First-principles data

Task: estimate the r²SCAN result for Os-189 Moessbauer spectrometry of cubic Na2ZrOsO6 (Fm-3m, #225).
Answer: δ(Os) relative to the ¹⁸⁹Ir source -1.09 mm/s